Simulation summary

With hybrid DFT (HSE06), we obtain for an O vacancy with added NH near the interface of amorphous Al2O3 on amorphous SiO2 (1.2 Å into the amorphous Al2O3 from interface 1) (remark: one site in one model; the passivant doesn't stay bonded at the defect; this method missed its lab check) a +2/0 trap level above the valence band edge of amorphous Al2O3 of 1.29 eV.